Computed values

tetragonal Al2TeSe4 (I4/m), (1 0 0)-oriented surface, 11.2 Å film
functional: HSE
ionisation energy: 6.42 eV

trigonal ordered ZnS0.25Se0.75 (P3m1), (11-20)-oriented surface, 7.9 Å film
functional: r²SCAN
ionisation energy: 6.21 eV

tetragonal PbZrO4 (I4_1/a), (1 1 0)-oriented surface, 3.7 Å film
functional: GGA-PBEsol
ionisation energy: 6.50 eV

monoclinic InCdAgSe3 (Cm), (0 1 0)-oriented surface, 8.5 Å film
functional: HSE12s
ionisation energy: 6.24 eV

AlGaSe3, neutral Al_Ga center in a sheet, 30-atom cell
functional: LDA
remark: doubtful
ionisation energy: 6.32 eV

orthorhombic TlLi2Cl3 (Immm), (0 1 0)-oriented surface, 10.2 Å film
functional: HISS
ionisation energy: 7.74 eV

SrCaHgP2 (Cmc21), (010) surface, 8.3 Å film
functional: GGA-PBEsol
ionisation energy: 2.62 eV

monoclinic HgAg2SiSe3Te (Cm), (0 1 0)-oriented surface, 4.2 Å film
functional: HSE
ionisation energy: 5.79 eV

trigonal K2CsAt3 (P-3m1), (10-10)-oriented surface, 13.5 Å film
functional: r²SCAN
ionisation energy: 4.59 eV

tetragonal MoZrO4 (I4_1/amd), (1 1 0)-oriented surface, 7.0 Å film
functional: TM
ionisation energy: 3.72 eV

Rb4GaI5 (I4), (100) surface, 16.9 Å film
functional: GGA-PBEsol
ionisation energy: 4.91 eV

monoclinic ZnMg2N2 (C2/m), (1 0 0)-oriented surface, 18.5 Å film
functional: BEEF-vdW
ionisation energy: 4.54 eV

orthorhombic magnesium orthogermanate (Mg2GeO4) (Pbam), (0 1 0)-oriented surface, 13.5 Å film
functional: TASK
ionisation energy: 6.48 eV

PdAg2F4, (010)-oriented film, about 9 Å thick (on the ordered crystal's own axes), with Br for the outermost F
functional: GGA-PBEsol
ionisation energy: 5.64 eV

trigonal Hf3S2SeTe3 (P31m), two-dimensional crystal, 1 layer
functional: HSE06+D3(BJ)
remark: doubtful: this k-mesh is coarse for a metal
ionisation energy: 5.05 eV

SrSiAs2 (I-42d), (110) surface, 10.1 Å film
functional: PBEsol+D3(BJ)
ionisation energy: 4.26 eV